r2SCAN predicts that BiCuPd$_{4}$ [C2/m, no. 12] has an interband part of Im ε(ω) at a photon energy of 0.5 eV of 53, an interband part of Im ε(ω) at a photon energy of 0.75 eV of 50, an interband part of Im ε(ω) at a photon energy of 1 eV of 40, an interband part of Im ε(ω) at a photon energy of 1.25 eV of 32, an interband part of Im ε(ω) at a photon energy of 1.5 eV of 26 and an interband part of Im ε(ω) at a photon energy of 2 eV of 17.

r2SCAN+U shifted to the HSE06 gap predicts that Ca$_{3}$Co$_{2}$O$_{14}$Si$_{4}$ [C2/c, no. 15] has a direct absorption onset at α = 1 μm⁻¹ of 2.87 eV, a calculated absorption onset energy minus bandgap of 0.01 eV, a direct absorption onset at α = 10 μm⁻¹ of 3.04 eV, a direct absorption coefficient at 589 nm of 0.00 per μm and a photovoltaic efficiency limit of a 0.5 μm film from direct optical transitions of 6.0 %.

r2SCAN+rVV10 predicts that C4H3N3O [Pna21] has a conduction-band effective mass along a of 1.3 m_e, a conduction-band effective mass along c of 31 m_e and a m$_{e}$* along b of 33 m_e.

r2SCAN gives Ca2AgZnF8 [P-1] an electric field gradient V$_{zz}$ at Zn of 11.9 ×10²¹ V/m², a (V$_{xx}$ − V$_{yy}$)/V$_{zz}$ at the Zn site of 0.24, a magnitude of e²qQ/h at the Zn site of 35.1 MHz and a highest pure quadrupole resonance frequency of zinc of 10.4 MHz.

r2SCAN predicts that CaIr$_{2}$TaZr [I-4m2, no. 119] has a calculated band gap including spin-orbit coupling of 0.00 eV.

r2SCAN predicts that RuTa$_{2}$Ti [I4/mmm, no. 139] has a magnitude of e²qQ/h at the Ru site of 49.2 MHz and a highest pure quadrupole resonance frequency of ruthenium of 14.8 MHz.

r2SCAN predicts that CoSi$_{2}$Sr [R-3m, no. 166] has a relative change in magnetic moment per unit volumetric strain, (dM/M)/(dV/V) of 1.35 and a hydrostatic bulk modulus of 86.6 GPa.

r2SCAN gives C$_{3}$N$_{2}$OZr$_{6}$ [C2/m, no. 12] a stiffness coefficient c$_{11}$ of 479 GPa, a stiffness coefficient c$_{12}$ of 112 GPa, a stiffness coefficient c$_{13}$ of 117 GPa, a stiffness coefficient c$_{22}$ of 460 GPa, a stiffness coefficient c$_{23}$ of 144 GPa and a stiffness coefficient c$_{33}$ of 441 GPa.